LiSrOF [Pnma], (001) surface
functional: r2SCAN
surface energy: 0.82 J/m2

B19 MoIr [Pmma], (100) surface
functional: r2SCAN
surface energy: 2.68 J/m2

(110)-oriented Be2BPN4 surface [I-4]
functional: r2SCAN
remark: may be polar
surface energy: 2.85 J/m2

orthorhombic CsPbBr3 [Pnma], (210) surface
functional: r2SCAN+rVV10
surface energy: 0.29 J/m2

(112)-oriented MgZnF4 surface [Cmcm]
functional: r2SCAN
surface energy: 0.34 J/m2

(101)-oriented SrCa2SnTe4 surface [Pmm2]
functional: r2SCAN
surface energy: 0.31 J/m2

(21-6)-oriented Li6Mg2Cd3ZnTe6Br6 surface [Pm]
functional: r2SCAN
surface energy: 0.24 J/m2

(110)-oriented Cs16Ag7Bi8GaCl48 surface [Fm-3m]
functional: r2SCAN
surface energy: 0.19 J/m2

LaAuSn [F-43m], (111) surface
functional: r2SCAN
surface energy: 1.17 J/m2

(0001)-oriented K3Ti8O8N4 surface [P-3m1]
functional: r2SCAN
surface energy: 0.36 J/m2

LiFeO2 [P63mc], (10-10) surface
functional: r2SCAN
surface energy: 1.00 J/m2

(102)-oriented PtCu surface [P4/mmm]
functional: r2SCAN
surface energy: 1.90 J/m2